Simulation summary

According to r2SCAN, O vacancy with 2 added F atoms near the amorphous SiO2/amorphous InGaZnO4 interface (1.3 Å into the a-InGaZnO4 from interface 1) (remark: one site in one model; a lower structure may be missing; not checked against measurements) has an energy required to remove 2 F as free atoms, with EF at the VBM of amorphous InGaZnO4 of 6.01 eV, a passivation energy gain relative to 2 free F atoms (positive = bound), for a midgap Fermi level in a-InGaZnO4 of 7.52 eV and an energy released on binding 2 free F atoms, for EF = E_CBM of amorphous InGaZnO4 of 9.03 eV.